Calculated properties

formula; symmetry; case; functional; remark; binding energy to the dislocation (positive if they attract, charge +1) [eV]
Si (silicon); Fd-3m; substitutional Sb on the Si site at a perfect screw dislocation, Burgers vector 1/2⟨110⟩, line along ⟨110⟩, core structure: glide set, reconstructed with a double period, one defect per 15.4 Å of line; dielectric-dependent r²SCAN hybrid on r²SCAN geometries; the same calculation in r2SCAN missed its lab check; 0.27